Computed values

Crystal & System & Method & Remark & Result \\
\hline
clean Si(001)-2×1, strained by −3.0% in its plane & reaction 2 Sb (top layer) → Sb2(g) + a dimer vacancy (desorption of a group V dimer) at the two atoms of one dimer (bare Sb and bare Sb), 2.22 nm² cell & r²SCAN+rVV10 & not checked against measurements; a structure isn't fully relaxed; its electronic state is in doubt & ΔE$_{rxn}$ (separated products) 4.78 eV \\
a-Si$_{3}$N$_{4}$ surface bearing 4.3 NH$_{2}$ groups and 4.3 NH groups per nm² & reaction [C2H3O2]* + Ru(dmbd)(CO)3 → [C2H3O2]Ru(dmbd)(CO)2* + CO (Ru(dmbd)(CO)3 = tricarbonyl(2,3-dimethylbutadiene)ruthenium) at a full inhibitor layer of acetic acid (bound by AcOH + NH2* → C2H3O2* + NH3; 4.3 per nm²), supercell area of 1.16 nm² & rev-vdW-DF2//r²SCAN+rVV10 & not checked against measurements; a spectator ligand has slipped on or left its metal; its edge-sharing tetrahedra may be unusually reactive; one patch of a glass that a learned potential made; the slab has a lower form & reaction energy from the separated reactants to the separated products 1.39 eV \\
the reaction NH2N* → NHN* + H* on Ru(10-11) & - & RPBE//rev-vdW-DF2 & not checked against measurements & reaction energy with each species adsorbed separately -0.55 eV \\
the reaction AlH(CH3)Br* → AlH(CH3)* + Br* on Al-terminated γ-TiAl(110) & - & r²SCAN+rVV10//rev-vdW-DF2 & this method puts whole depositions too far uphill; the slab's lower magnetic state isn't used & reaction energy with each species adsorbed separately 0.14 eV \\